crystal  symmetry  system  functional  remark  result
IrCo2  Immm  (100) surface, 6.4 Å film  DFT-PBE  doubtful  vacuum work function 4.59 eV
B3PAsSb  P3m1  (11-20) surface, 5.1 Å film  DFT (LDA)  -  mean nearest-neighbour distance 1.990 angstrom; slab thickness d between the centres of the outermost atoms 4.089 angstrom; shortest interatomic distance 1.882 angstrom
Ta3NbC4  P-6m2  neutral Ta-on-Nb antisite, 32-atom cell, from the pure elements  PET-MAD-S 1.6 (machine-learned potential)  -  E_f -0.08 eV
trigonal In₂SeS  P-3m1, trigonal  -  r²SCAN+D4  -  mh* (harmonic average over directions) 0.297 mₑ; VRH shear modulus G 15.14 GPa; polycrystalline Young's modulus (Hill) 38.33 GPa; elastic stiffness coefficient c11 74.01 GPa; elastic stiffness coefficient c12 24.63 GPa
rhombohedral ZrZnI₆  R3, rhombohedral  -  HSE06@PBE  -  theoretical maximum gap around the Fermi energy 2.483 eV; theoretical energy gap between occupied and unoccupied states 2.483 eV
HfTiO4  I-4m2  V substituting for Ti, 1 in 5  DFT-PBE  doubtful: it includes the strain energy of another functional's geometry  ΔE_sub 2.66 eV
WMo3N4  P-6m2  neutral N interstitial, 32-atom cell, from the pure elements  PW91  doubtful: it includes the strain energy of another functional's geometry  E_f 2.85 eV
In3Ga3Se5Te  Cm  sheet, 2 layers  PBE+D3(BJ)  doubtful  ionization potential (IP) 5.23 eV
hexagonal NiS  -  Cu incorporated on the Ni sublattice, Cu doping level: 16.7%  DFT-PBE  -  near-Fermi-level density of states (DOS, window half-width ≈ 0.4 eV) 0.680 states/eV per atom
CaHBr  P4/nmm  sheet, 2 layers  PBE+D3(BJ)  -  electron affinity 2.70 eV
orthorhombic Al₈Cu₃PtNiCo₃  Pmm2, orthorhombic  -  DFT-PBEsol  -  magnetic moment 0.05 μ_B/atom
hexagonal Ga₃Nb₂Zr₃  P6₃/mcm, hexagonal  Zn incorporated on the Ga sublattice, substitution level 1/12  DFT-PBEsol  -  near-Fermi-level density of states (DOS, window half-width ≈ 0.4 eV) 0.697 states/eV per atom